Calculated properties

## elementary step NH3* → NH2* + H* on β-Mo2N(001) (Mo/N termination)
optB88-vdW//rev-vdW-DF2 results
remark: the same calculation in rev-vdW-DF2 missed its lab check; the program warned about an electronic state
forward activation barrier from the adsorbed reactant: 1.15 eV

## reaction Ru(C2H5)Cp(CO)2* → RuCp(CO)2* + C2H5* on Ru(0001) precovered with 10.1 O per nm², 1.59 nm² cell
RPBE//rev-vdW-DF2 results
remark: the reactant is unbound in this method, so this means little; the top lies below the separated reactants or products
forward activation barrier from the adsorbed reactant: -0.30 eV

## the reaction CH3CN* → CH3C* + N* on Ir(111)
RPBE//rev-vdW-DF2 results
forward activation barrier from the adsorbed reactant: 0.96 eV
saddle-point energy with respect to the gaseous reactant: 0.57 eV

## surface reaction CH3NH2(a) → CH3(a) + NH2(a) on NiSi(010) terminated by both Ni and Si atoms (cell with b < a < c)
optB88-vdW//rev-vdW-DF2 results
remark: the same calculation in rev-vdW-DF2 missed its lab check
forward activation barrier from the adsorbed reactant: 1.91 eV
saddle-point energy with respect to the gaseous reactant: 0.50 eV